Calculated properties

When a C atom (in a molecule with no bond to the surface; bonded to 2 H, N and C; one of 4 alike) of intact adsorbed Hf(NEtMe)4 on α-cristobalite SiO2(101) with 4.9 Q³ silanols/nm² (areal coverage of 0.61 per square nanometer) is calculated with HSE06 ΔSCF on r2SCAN+rVV10 geometries (remark: not checked against measurements; at best metastable, as a reacted form is lower), the core-level C 1s binding-energy shift (relative to C bonded to 2 H, N and C in gaseous Hf(NEtMe)4) is 0.09 eV.
When SiCl4 adsorbed on Ru/Si-terminated CsCl-type RuSi(110) precovered with 2.1 tmm per nm² (0.97 nm² cell, tmm: trimethylenemethane) is calculated with rev-vdW-DF2, the Cl-Si bond length within the adsorbate is 2.04 Å.
We ran hybrid DFT (HSE06) on the (N_O + Zn_Sn) complex in rutile SnO2 (P42/mnm) (charge 0, spin 1/2, about C1 symmetry, nucleus: Sn with 6 O at 2.02 to 2.27 Å, 3.12 Å from the atom with the most spin) (remark: the isotropic part lacks core polarization) and found that its principal ¹¹⁹Sn hyperfine value (smallest in size) is -178 MHz, its principal ¹¹⁹Sn hyperfine value (middle in size) is -179 MHz and its principal ¹¹⁹Sn hyperfine value (largest in size) is -227 MHz.
We ran PBEsol ΔSCF on r2SCAN geometries on an N atom (bonded to 6 Ti at 2.15 to 2.17 Å; 3.0 Å from the defect's centre; 3.5 Å into the electrode from the electrode's outer plane that the polarization points away from) at O on N's site (3.5 Å into the electrode from the electrode's outer plane that the polarization points towards) in a stack of orthorhombic-phase Hf0.5Zr0.5O2 with TiN(111) top and bottom electrodes and 5.6 O atoms added per nm² (remark: atoms' shifts narrowly missed their lab check; one small model of the interface; the oxide has a head-to-head domain wall) and found that its core-level N 1s binding energy (from the Fermi level, calibrated to one measured line) is 397.25 eV, its core-level N 1s binding-energy shift (relative to the mean line inside the electrode without the defect) is 0.01 eV, its initial-state part of the N 1s shift (relative to the mean line inside the electrode without the defect) is 0.01 eV and its final-state (screening) part of the N 1s shift (relative to the mean line inside the electrode without the defect) is 0.00 eV.